Calculated properties

CoNiAl<sub>2</sub> intermetallic (Imm2, no. 44), neutral Co-site vacancy (VCo) (site 3 of 3), 24 atoms per supercell, pure elements as reference; MACE-MPA-0 (machine-learned potential); formation energy 0.98 eV
Ge<sub>3</sub>Si (P3m1, no. 156), neutral Ge-site vacancy (VGe) (site 5 of 6), 32-atom host supercell, Ge-rich regime; PET-MAD-S 1.6 (machine-learned potential); formation energy 2.64 eV
Sn4S5Se3 (Cm), neutral S-on-Se antisite (site 2 of 2), 24-atom cell, from the pure elements; GGA-PBEsol; formation energy -0.15 eV
cadmium manganese titanium oxide CdMnTi<sub>2</sub>O<sub>6</sub> (Pc, no. 7), neutral antisite Ti on the Cd sublattice (TiCd), 40 atoms per supercell, pure elements as reference; GGA-PBEsol (remark: not the ground state); formation energy -2.90 eV
Ag<sub>3</sub>Cu<sub>3</sub>AlSn intermetallic (Pm, no. 6), neutral antisite Al on the Cu sublattice (AlCu) (site 3 of 3), 32 atoms per supercell, pure elements as reference; r²SCAN; formation energy -0.07 eV
GeSi<sub>3</sub> (Pm, no. 6), neutral Ge-site vacancy (VGe) (site 3 of 3), 24-atom host supercell, Ge-rich regime; GGA-PBEsol (remark: doubtful: the cells may differ in a second way, such as a distortion that only some of them made, so their differences needn't come from the stated change); formation energy 2.99 eV
W2GeSi3 (Amm2), neutral Ge vacancy, 36-atom cell, from the pure elements; GGA-PBE; formation energy 1.53 eV
titanium niobium carbide TiNbC (P3m1, no. 156), neutral Nb-site vacancy (VNb), 27 atoms per supercell, pure elements as reference; PET-OMat-S (machine-learned potential); formation energy 4.20 eV